Simulation summary

r²SCAN gives C impurity at the Sigma 3 (112) symmetric tilt boundary about [1-10] in bcc Ta (0.80 nm² per solute atom) (remark: not checked against measurements; the host has moments that may be an artifact) a free-surface segregation energy from an interstitial site in bulk Ta (negative if bound) (solute at its most stable site on either fracture surface) of -0.15 eV.